* Sn₃GeSi₂N₈ (Pm, no. 6): HSE06@PBE theoretical band gap 2.27 eV
* Zr₂CN (11-20) (R-3m, no. 166), 4.9 Å film: GGA-PBEsol work function 3.24 eV
* Sc2InAlN4 (P3m1): PET-OMAD-S+D3(BJ) (machine-learned potential) mean atomic volume 13.2 Å³ per atom
* W2PtCuAl8 (P4/mmm), neutral W vacancy (next to 8 Al and 2 Pt), 24-atom cell, from the pure elements: PW91 (remark: doubtful: it includes the strain energy of another functional's geometry) energy of formation 2.11 eV
* ZrNbC₂ (R-3m, no. 166), substitutional Sc on the Zr site (ScZr), 25% Sc: GGA-PBE D(E) averaged from about 0.4 eV below to about 0.4 eV above E_F 0.300 states/eV per atom
* 1T-FeCl₂: PW91 theoretical band gap 0.00 eV
* Sn₂SeTe (100) (C2/m, no. 12), 7.1 Å film: PET-OMat-S (machine-learned potential) surface energy per unit area 0.27 J/m^2
* Pt2Se3Te, neutral Te vacancy in a sheet, 24-atom cell, from the pure elements: GGA-PBEsol energy of formation 1.97 eV